Simulation summary

the gas-phase reaction HfH3 → HfH2 + H was studied in PBE0-D3(BJ), where its Hf-H bond length to the leaving ligand in the reactant equals 1.845 Å, its cumulative Wiberg-Mayer bond order of the leaving ligand to the remaining fragment equals 0.86, its inverse compliance constant of the breaking bond equals 165 N/m, its total Bader charge of the departing ligand in the reactant complex equals -0.58 e and its unrelaxed electronic dissociation energy equals 325 kJ mol⁻¹.